DFT results

[CHGNet 0.3.0 (machine-learned potential)] CoGe (Pm-3m, cubic): Hill-averaged shear modulus GH = 24.97 GPa, E_VRH = 72.38 GPa, elastic tensor component C11 = 250.8 GPa, elastic tensor component C12 = 230.2 GPa, elastic tensor component C44 = 44.59 GPa, Poisson's ratio νH in the Hill approximation = 0.449
[PET-MAD-S 1.6 (machine-learned potential)] Mg2Sn2STe3 (Pmmm): Hill-averaged shear modulus GH = 29.34 GPa, E_VRH = 72.89 GPa
[PET-OMAD-S (machine-learned potential)] Zn4SSeTe2 (R3m, rhombohedral): Hill-averaged shear modulus GH = 26.65 GPa, E_VRH = 68.98 GPa, elastic tensor component C11 = 95.32 GPa, elastic tensor component C12 = 36.68 GPa, elastic tensor component C13 = 32.28 GPa, elastic tensor component C33 = 110.6 GPa
[DFT-PBEsol] ZnHgSeTe (P3m1): Hill-averaged shear modulus GH = 18.12 GPa, E_VRH = 48.57 GPa, elastic tensor component C11 = 75.12 GPa, elastic tensor component C12 = 40.42 GPa, elastic tensor component C13 = 32.99 GPa, elastic tensor component C33 = 93.91 GPa
[MACE-MPA-0 (machine-learned potential)] Li2PbSb2O7 (I4/mmm, tetragonal): Hill-averaged shear modulus GH = 68.53 GPa, E_VRH = 169.8 GPa, elastic tensor component C11 = 241.4 GPa, elastic tensor component C12 = 82.35 GPa, elastic tensor component C13 = 69.62 GPa, elastic tensor component C33 = 117.5 GPa
[PET-MAD-S 1.6 (machine-learned potential)] GaAlAsSb (P3m1, trigonal): Hill-averaged shear modulus GH = 32.47 GPa, E_VRH = 81.68 GPa, elastic tensor component C11 = 99.46 GPa, elastic tensor component C12 = 36.16 GPa, elastic tensor component C13 = 27.17 GPa, elastic tensor component C33 = 127.1 GPa
[DFT-PBE] cubic perovskite SrNbO3 (Pm-3m): Hill-averaged shear modulus GH = 83.99 GPa, E_VRH = 217.1 GPa, elastic tensor component C11 = 345.3 GPa, elastic tensor component C12 = 88.39 GPa, elastic tensor component C44 = 62.78 GPa, Poisson's ratio νH in the Hill approximation = 0.292
[PET-MAD-S 1.6+D3(BJ) (machine-learned potential)] GaB5N5P (Cm, monoclinic): Hill-averaged shear modulus GH = 55.37 GPa, E_VRH = 134.8 GPa